[CCSD(T)//PBE0-D3(BJ)] gas-phase reaction InH2(NEtMe) → InH + HNEtMe (remark: not checked against measurements): ΔrH(298 K) = 15.3 kJ/mol
[PBE0-D3(BJ)] gas-phase reaction Al(dmap)(CH3)2 → Al(dmap)(CH3) + CH3, dmap: 1-dimethylamino-2-propoxide (remark: not checked against measurements): heat of reaction, ΔH, at 298 K = 348.7 kJ/mol, reaction entropy at 298 K and 1 bar = 158 J/(mol K)
[ωB97M(2)//PBE0-D3(BJ)] the gas-phase reaction Al(EtCp)I2 → Al(EtCp)I + I (remark: not checked against measurements): heat of reaction, ΔH, at 298 K = 315.8 kJ/mol
[r²SCAN+rVV10//PBE0-D3(BJ)] gas-phase reaction WOBr → WBr + O (remark: not checked against measurements): heat of reaction, ΔH, at 298 K = 732.1 kJ/mol
[PW6B95-D3(BJ)//ωB97X-D3(BJ)] homogeneous gas reaction SnCl₄ + SiCl₂ → Sn(SiCl₃)Cl₃ (bond insertion): reaction enthalpy ΔHr (298 K) = -182.3 kJ/mol
[CCSD(T)//ωB97X-D3(BJ)] gas-phase reaction CH3C(O)OH + cyclo[CH2SiH2CH2SiH2] → CH3SiH2CH2SiH2OC(CH3)O, second reactant: a molecular model of a carbosilane ring of two Si; surface modeled: a low-k organosilicate (remark: not checked against measurements): reaction enthalpy ΔHr (298 K) = -176.3 kJ/mol
[optB88-vdW//PBE0-D3(BJ)] the gas-phase reaction CH3CH(CH3)OH → CH3CHOH + CH3 (remark: not checked against measurements): heat of reaction, ΔH, at 298 K = 341.2 kJ/mol
[ωB97M-V//PBE0-D3(BJ)] gas-phase reaction Rh(acac)(C2H4)2 + NH3 → Rh(NH2)(C2H4)2 + Hacac, acac: acetylacetonato (remark: not checked against measurements): ΔrH(298 K) = 172.6 kJ/mol, G(products) − G(reactants) at 298 K and 1 bar = 154 kJ/mol, G(products) − G(reactants) at 500 K and 1 bar = 140 kJ/mol, G(products) − G(reactants) at 700 K and 1 bar = 126 kJ/mol
[r²SCAN-D4//PBE0-D3(BJ)] the gas-phase reaction AlI → Al + I (remark: not checked against measurements): heat of reaction, ΔH, at 298 K = 352.1 kJ/mol
[r²SCAN-D4//ωB97X-D3(BJ)] gas-phase conversion of Zn(C₂H₅)₂ to Zn(NH₂NH)(C₂H₅) via protonolysis by N₂H₄ with release of C₂H₆: reaction enthalpy ΔHr (298 K) = -48.7 kJ/mol
[ωB97M(2)//PBE0-D3(BJ)] the gas-phase reaction Al(C2H5)F2 → Al(C2H5)F + F (remark: not checked against measurements): heat of reaction, ΔH, at 298 K = 654.1 kJ/mol
[ωB97M-V//ωB97X-D3(BJ)] gas-phase reaction Mo(MeCp)(CO)(NO) + Si(NH2)4 → MoH(NHSi(NH2)3)(MeCp)(CO)(NO), second reactant: a molecular model of an amino group; surface modeled: silicon nitride (remark: not checked against measurements): reaction enthalpy ΔHr (298 K) = -68.3 kJ/mol, ΔG_rxn (100 °C, 1 bar) = -0.6 kJ/mol, ΔG_rxn (200 °C, 1 bar) = 18.8 kJ/mol, ΔG_rxn (300 °C, 1 bar) = 38.2 kJ/mol, ΔG_rxn (400 °C, 1 bar) = 57.5 kJ/mol